First-principles data

shorted FeCAP made of (001)-oriented Pca21 Hf0.5Zr0.5O2 and (111)-oriented, titanium-terminated TiN electrodes, monodomain ordered-alloy film 8 cation layers thick, rock-salt TiN strained into registry with it, atomically sharp interfaces, cubic fluorite taken as zero polarization, N added to the top interface at 1/2 per outermost cation, Pup state (toward the top electrode)
functional: PBEsol on r2SCAN+rVV10 geometries
remark: not checked against measurements; the reference film became distorted at an interface; includes any change in the interface's reconstruction
energy relative to the stoichiometric interface (N2 reference at 0 K, uncorrected): -3.51 eV per N added

a shorted capacitor of wurtzite Al0.67Sc0.33N (0001) between Pt(111) electrodes, 8 cation planes thick, ordered alloy with zigzag chains of the rarer cation, fcc Pt strained to fit the film, single domain, with 1 N added for each outermost cation at its top interface, polarized away from the top interface
functional: r2SCAN+rVV10
remark: not checked against measurements; an interface reacted; includes any change in the interface's reconstruction
energy relative to the stoichiometric interface (N2 reference at 0 K, uncorrected): 1.44 eV per N added

zero-bias MIM junction of FE Hf0.5Zr0.5O2(111) (Pca2_1) with Ru(0001) on both sides, 6 cation monolayers, chemically ordered, hcp Ru epitaxially strained to the film, sharp interfaces, monodomain, P referenced to Fm-3m fluorite, 1/2 ML N added at the top interface (1 ML = one per outermost cation), P pointing up
functional: RPBE on r2SCAN+rVV10 geometries
remark: not checked against measurements; includes any change in the interface's reconstruction
energy relative to the stoichiometric interface (N2 reference at 0 K, uncorrected): -0.42 eV per N added

a shorted capacitor of wurtzite Al0.67Sc0.33N (0001) between Ti-ended TiN(111) electrodes, 8 cation planes thick, ordered alloy with zigzag chains of the rarer cation, rock-salt TiN strained to fit the film, abrupt single-domain model, with 1 N added for each outermost cation at its top interface, polarized away from the top interface
functional: PBEsol with a finer k-mesh on r2SCAN+rVV10 geometries
remark: not checked against measurements; the electrode is strained by up to 5.6%; an electrode reconstructed; includes any change in the interface's reconstruction
energy relative to the stoichiometric interface (N2 reference at 0 K, uncorrected): -0.63 eV per N added